Calculated properties

r2SCAN+rVV10 gives CsKNi3As3 in Amm2 a ΔH<sub>f</sub> of -0.41 eV atom⁻¹.
r²SCAN gives monoclinic SrBe<sub>2</sub>Br<sub>6</sub> in C2/m, no. 12 a low-frequency dielectric constant of 7.2.
HSE predicts that rhombohedral Li<sub>2</sub>HfS<sub>3</sub> in R-3, no. 148 has a calculated band gap of 2.49 eV.
GGA-PBEsol predicts that tetragonal Pd<sub>2</sub>AgCd in I4/mmm, no. 139 has a calculated band gap of 0.00 eV.
r2SCAN+rVV10 gives trigonal ordered AgTe<sub>1.5</sub>Se<sub>0.5</sub> in P-3m1, no. 164 a volume of 25.2 Å³/atom.
GGA-PBEsol predicts that cubic AcH<sub>2</sub> (actinium dihydride) in Fm-3m, no. 225 has a phonon-limited TCR at 300 K of 0.40 % per K.
r²SCAN predicts that tetragonal YVO<sub>4</sub> (yttrium vanadate) in I4<sub>1</sub>/amd, no. 141 has an electronic contribution to the dielectric constant of 3.96, a frequency of the lowest-lying optical mode of 92 cm⁻¹, an ω<sub>max</sub>(Γ) with LO–TO splitting of 968 cm⁻¹ and a Reststrahlen band width (Re ε < 0) within 770–1250 cm⁻¹ of 119 cm⁻¹.
r²SCAN gives rhombohedral ordered K<sub>0.5</sub>Na<sub>1.5</sub>Pb<sub>2</sub>O<sub>3</sub> in R3, no. 146 a calculated minimum vertical gap between the valence and conduction bands of 2.20 eV.
r²SCAN gives trigonal YAl<sub>2</sub>C<sub>2</sub> in P-3m1, no. 164 a calculated band gap of 0.00 eV.
r²SCAN predicts that monoclinic Li<sub>2</sub>HgBeF<sub>6</sub> in C2, no. 5 has a ΔH<sub>f</sub> of -2.76 eV atom⁻¹.
GGA-PBEsol predicts that orthorhombic KOCN (potassium isocyanate) in Amm2, no. 38 has a low-frequency dielectric constant of 4.5.
an independent-particle absorption spectrum (r2SCAN, shifted to HSE06's gap) gives hexagonal Ba<sub>3</sub>Nb<sub>6</sub>Si<sub>4</sub>O<sub>26</sub> in P-62m, no. 189 a birefringence value (Δn) at λ = 589 nm of 0.142, a n(589 nm) of 2.07 and a calculated offset of the absorption edge above E<sub>g</sub> of 0.37 eV.
r²SCAN predicts that Li2MgHg in Fm-3m has a crystal density of 5.65 g/cc, a decomposition energy (negative if stable) of 39 meV atom⁻¹, an E<sub>coh</sub> of 1.59 eV atom⁻¹ and an electronic density of states at the Fermi level N(E<sub>F</sub>) of 0.31 per eV per atom.
HSE gives ZnSnSe2 in R3m a calculated minimum vertical gap between the valence and conduction bands of 1.27 eV.
r2SCAN+rVV10 predicts that monoclinic LiSi<sub>2</sub>P<sub>5</sub> in C2/m, no. 12 has a volume of 20.3 Å³/atom.
r²SCAN gives tetragonal LuZrTcBe in P4mm, no. 99 a volume of 17.9 Å³/atom.
r2SCAN+D4 gives ZnCl2 in P42/nmc a crystal density of 3.14 g/cc and a decomposition energy (negative if stable) of -748 meV atom⁻¹. When it is measured, the density is 3.09 g/cm³ (β, calculated from lattice parameters).
r²SCAN gives cubic Ta<sub>3</sub>Ga in Pm-3n, no. 223 (no spin) a volume of 17.2 Å³/atom.
PBEsol, from the optical spectrum predicts that hexagonal Mg<sub>2</sub>PdGa in P6<sub>3</sub>/mmc, no. 194 (wavelength: 633, thickness: 10) has a plasma frequency ω<sub>p</sub> of the free electrons of 5.92 eV.
HSE predicts that orthorhombic RhGeAs in Pmn2<sub>1</sub>, no. 31 has a volume of 16.6 Å³/atom.
r²SCAN predicts that CdReCO6 in P-1 (remark: without LO-TO splitting) has an ω<sub>max</sub>(Γ) of 1635 cm⁻¹.
r2SCAN with spin-orbit coupling gives tetragonal CuInSnTe<sub>4</sub> in I-4, no. 82 a fraction of the CBM spin texture along a single axis (r2SCAN) of 50 %, a r2SCAN spin splitting at the conduction band minimum of 9 meV, a r2SCAN spin splitting at the valence band maximum of 17 meV, a split-off energy Δ<sub>0</sub> at the VBM in r²SCAN of 0.610 eV and an α<sub>R</sub> (CBM, r2SCAN) of 0.29 eV Å.
r²SCAN predicts that Cs2NaGaF6 in Fm-3m (remark: without LO-TO splitting) has an ω<sub>max</sub>(Γ) of 495 cm⁻¹.
r²SCAN predicts that PdAs2O6 in P-31m has a crystal density of 6.15 g/cc and a decomposition energy (negative if stable) of -22 meV atom⁻¹.
r²SCAN gives double perovskite barium samarium tantalate in I4/m, no. 87 (remark: 4f levels left out) a calculated band gap of 4.09 eV.
the Bethe-Salpeter equation (on r2SCAN's bands) gives orthorhombic Cs<sub>2</sub>(NO<sub>2</sub>)Cl in Pmm2, no. 25 a BSE binding energy of the lowest singlet exciton of 3.669 eV and a ΔE<sub>ST</sub> of 1055.4 meV.
r²SCAN gives CaPbTi2O6 in Pmm2 a net magnetization of 0.00 μ_B/atom.
r²SCAN gives A15 V<sub>3</sub>Co a volume of 12.3 Å³/atom.
r2SCAN+rVV10 gives tetragonal LiInPo<sub>2</sub> in I-42d, no. 122 a crystal density of 6.31 g/cc, a decomposition energy (negative if stable) of -2 meV atom⁻¹ and an E<sub>coh</sub> of 2.82 eV atom⁻¹.
rev-vdW-DF2 gives hexagonal ThIBr in P6<sub>3</sub>/mmc, no. 194 a net magnetization of 0.00 μ_B/atom.
r²SCAN predicts that tetragonal CaCo<sub>2</sub>Si<sub>2</sub> in I4/mmm, no. 139 has a solar-weighted absorptance of a planar surface of 47 %, a plasmonic FOM (−Re ε/Im ε) at 633 nm of 0.11, a reflectivity at 633 nm of 47 % and a visible light transmittance of a 10 nm thick film of 41 %.
r²SCAN predicts that hexagonal YbAuTl in P-62m, no. 189 has a ΔH<sub>f</sub> of -0.64 eV atom⁻¹.